[r2SCAN+U] V2Zn2Cu3CsO10Cl (C2, monoclinic): size of the Zn NMR quadrupolar coupling CQ = 19.3 MHz, highest Zn NQR frequency = 5.79 MHz, EFG tensor eigenvalue Vzz for V = 2.07 ×10²¹ V/m², EFG asymmetry parameter η at the V site = 0.11, size of the V NMR quadrupolar coupling CQ = 2.61 MHz, highest V NQR frequency = 0.558 MHz